crystal	space group	case	theory	remark	result	lab value
Sc<sub>3</sub>BSn	Pm-3m	-	DFT-PBEsol	-	a-axis lattice constant 4.605 Å; ρ 4.497 g cm⁻³; mean nearest-neighbour distance 2.493 Å; average nearest-neighbor distance around Sn (CN = 12) 3.256 Å	a = 4.571 Å (antiperovskite)
Ag2ZnIn2Se4S	Cm	-	DFT (r2SCAN)	-	bulk modulus 54 GPa	-
SrNi<sub>2</sub>B<sub>2</sub>N	I4/mmm	-	SevenNet-0 (machine-learned potential)	-	lowest zone-centre optic mode frequency (negative when imaginary) 115.4 cm^-1	-
Cd<sub>2</sub>Zn<sub>4</sub>S<sub>3</sub>Se<sub>3</sub>	P3m1	+1% equibiaxial strain in (10-10), other strain components zero	Stillinger-Weber (force field)	-	strain-induced change in total energy 2.346 meV per atom; mean biaxial stress (tension positive) 1.641 GPa	-
ordered AlTe<sub>0.5</sub>Se<sub>0.5</sub>	P-6m2	-	rVV10	-	reciprocal of the direction-averaged inverse hole effective mass 0.278 m_0; G<sub>H</sub> 16.18 GPa; Young's modulus (Voigt–Reuss–Hill average) 40.82 GPa; elastic constant C<sub>11</sub> 77.09 GPa; elastic constant C<sub>12</sub> 22.21 GPa	-
Pd<sub>2</sub>P<sub>4</sub>S<sub>5</sub>O<sub>7</sub>	P1	-	MACE-MPA-0 (machine-learned potential)	-	bulk modulus 34 GPa	-
TaTiN<sub>2</sub>	Pmn2<sub>1</sub>	-	hybrid DFT (HSE06)	-	N(E) within ~0.2 eV of E<sub>F</sub> 0.342 states/eV per atom	-
LiCuAl<sub>2</sub>O<sub>4</sub>	R-3m	(2,2) superlattice	hybrid DFT (HSE06)	-	average volume per atom 9.8 Å3/atom	-
ordered Cd<sub>0.25</sub>Hg<sub>0.75</sub>Te	I-42m	-	DFT (r2SCAN)	without LO-TO splitting	ω<sub>max</sub>(Γ) 146 cm^-1	-
ordered CdSe<sub>0.8</sub>Te<sub>0.2</sub>	R-3m	-	DFT (r2SCAN)	-	lowest zone-centre optic mode frequency (negative when imaginary) 30.71 cm^-1	-
SnSb2O6	C2/c	-	hybrid DFT (HSE06)	-	E<sub>f</sub> -1.28 eV atom⁻¹	-
TlPbGaCl<sub>6</sub>	P3	-	r²SCANh	-	average volume per atom 26.8 Å3/atom	-
ordered Mg<sub>0.6</sub>Hg<sub>0.4</sub>Se	R3m	-	PET-OMAD-S (machine-learned potential)	without LO-TO splitting	ω<sub>max</sub>(Γ) 298 cm^-1	-
HfVF<sub>6</sub>	Fm-3m	using the HfNbF<sub>6</sub> cell parameters	GW (G0W0@HSE06)	-	computed bandgap 5.89 eV	-
stannite Cu<sub>2</sub>CdSnSe<sub>4</sub>	I-42m	+4.5% strain along [001], no Poisson relaxation	DFT-PBEsol	-	lowest zone-centre optic mode frequency (negative when imaginary) 52.56 cm^-1	-
TaV<sub>4</sub>CN<sub>4</sub>	P3m1	-	SevenNet-0 (machine-learned potential)	-	elastic constant C<sub>44</sub> 59.35 GPa; Poisson's ratio ν<sub>H</sub> in the Hill approximation 0.353; longitudinal wave velocity of the polycrystalline aggregate 7.400 km/s; transverse sound velocity v<sub>t</sub> of the polycrystalline aggregate 3.528 km/s; elastic Debye temperature θ<sub>D</sub> 560.6 K	-
Mo<sub>2</sub>Sn<sub>3</sub>Pb	Fmm2	-	hybrid DFT (HSE06)	-	longitudinal wave velocity of the polycrystalline aggregate 4.991 km/s; transverse sound velocity v<sub>t</sub> of the polycrystalline aggregate 3.007 km/s; elastic Debye temperature θ<sub>D</sub> 359.4 K	-
Ca3W2N6	I4/mmm	-	AM05	-	N(E) within ~0.4 eV of E<sub>F</sub> 0.094 states/eV per atom	-
Sr<sub>3</sub>BeN<sub>2</sub>O	P4/mmm	-	MACE-MPA-0 (machine-learned potential)	-	elastic constant C<sub>44</sub> 24.96 GPa; Poisson's ratio ν<sub>H</sub> in the Hill approximation 0.285; longitudinal wave velocity of the polycrystalline aggregate 5.468 km/s; transverse sound velocity v<sub>t</sub> of the polycrystalline aggregate 2.997 km/s; elastic Debye temperature θ<sub>D</sub> 384.6 K	-
Cs<sub>4</sub>Au<sub>2</sub>PAs	Amm2	-	DFT-PBEsol	-	lowest zone-centre optic mode frequency (negative when imaginary) 32.74 cm^-1	-
B6P2AsSb3	P3m1	-1.6% biaxial strain in the (10-10) plane	DFT (r2SCAN)	without LO-TO splitting	ω<sub>max</sub>(Γ) 782 cm^-1	-
ZnPt2Si2	C2/m	-	DFT-PBEsol	-	N(E) within ~0.2 eV of E<sub>F</sub> 0.283 states/eV per atom; G<sub>H</sub> 60.74 GPa; Young's modulus (Voigt–Reuss–Hill average) 161.9 GPa; Poisson's ratio ν<sub>H</sub> in the Hill approximation 0.333; longitudinal wave velocity of the polycrystalline aggregate 4.760 km/s; transverse sound velocity v<sub>t</sub> of the polycrystalline aggregate 2.382 km/s	-
TiMnRhPb	F-43m	-	HISS	doubtful	computed bandgap 0.61 eV	-
YNi<sub>2</sub>Si<sub>2</sub>	I4/mmm	-	hybrid DFT (HSE06)	-	E<sub>f</sub> -0.89 eV atom⁻¹	-